1. antifluorite lithium sulphide: r2SCAN meta-GGA shear modulus 35 GPa, Young's modulus 83 GPa
2. 6H-BaTcO3 (space group P63/mmc): HSE06 hybrid DFT calculated band gap 2.89 eV
3. Ni2MnGeO6 (space group P-1): r2SCAN+U net moment 0.00 μB/atom
4. tetragonal WMn$_{4}$N$_{5}$ (space group I$\bar{4}$): r2SCAN meta-GGA bulk modulus 128 GPa
5. cubic IrMgNaH$_{6}$ (space group P$\bar{4}$3m): r2SCAN meta-GGA density 5.04 g/cm³, energy above competing phases -45 meV/atom, cohesive energy 3.13 eV/atom
6. orthorhombic FeMnF$_{5}$ (001) surface (space group Cmcm): r2SCAN+U (remark: perhaps lowered by a distortion) surface energy 0.50 J/m2
7. tetragonal Sn$_{2}$ZnSb$_{2}$ (space group I4$_{1}$/amd): r2SCAN+rVV10 energy of formation -0.05 eV/atom
8. monoclinic TiAlSe$_{3}$ (space group C2/m): r2SCAN+rVV10 density 4.50 g/cm³, energy above competing phases 62 meV/atom, cohesive energy 4.48 eV/atom, states at Fermi level 0.15 per eV per atom
9. orthorhombic Cu$_{4}$OI$_{2}$ (space group Ccce): r2SCAN+rVV10 volume 20.7 Å³/atom
10. trigonal AlGaInMnO$_{6}$ (space group P3m1): r2SCAN, by a search for non-collinear orders net moment with spins free to turn 0.00 μB per formula unit
11. I2O5 (space group P21/c): r2SCANh calculated band gap 4.00 eV
12. SrCoP (space group I41md): r2SCAN meta-GGA (remark: not an altermagnet) spin polarisation of a current along its best direction 0.00 %, largest altermagnetic splitting 0.00 eV, mean altermagnetic splitting 0.000 eV
13. tetragonal BiBaS$_{2}$F (space group P4/nmm): r2SCAN+rVV10 net moment 0.00 μB/atom
14. C15 CaIr2 (space group Fd-3m): r2SCAN meta-GGA density 13.21 g/cm³, cohesive energy 5.97 eV/atom, states at Fermi level 0.609 per eV per atom
15. Fe8Si (space group R-3), (12-32) surface: r2SCAN meta-GGA surface energy 2.50 J/m2
16. orthorhombic praseodymium trihydride (PrH$_{3}$) (space group Pnma): r2SCAN meta-GGA bulk modulus 73 GPa
17. rhombohedral manganese bromide (MnBr$_{2}$) (space group R3m): r2SCAN+U+rVV10 volume 27.7 Å³/atom
18. monoclinic Au$_{3}$PdNi (space group Cm), double counting: fixed, bands: r2scan, kelvin: 600: r2SCAN+DMFT at 600 K with a fixed double counting magnetic ions' share of the states at the poorer edge of the gap by DMFT, taken as 0 if there is no gap or a wide band sets it 0.00 %
19. cubic Ru$_{4}$Co$_{19}$Lu$_{6}$ (space group F$\bar{4}$3m): r2SCAN meta-GGA density 10.46 g/cm³, energy above competing phases 26 meV/atom, cohesive energy 5.02 eV/atom, states at Fermi level 0.75 per eV per atom
20. Te2S5 (space group P212121): r2SCAN meta-GGA energy of formation 0.06 eV/atom
21. orthorhombic TiLuO$_{3}$ (space group Pnma): r2SCAN+U lead of the best altermagnetic order over the best other -4.0 meV per magnetic atom
22. monoclinic SnZrBi$_{2}$S$_{6}$ (space group P2$_{1}$/m): r2SCAN+rVV10 volume 25.3 Å³/atom
23. Ba3Nb3HO8 (space group C2/m): r2SCAN meta-GGA energy of formation -2.76 eV/atom
24. orthorhombic GaCoMn$_{2}$ (space group Imm2): r2SCAN meta-GGA volume 13.2 Å³/atom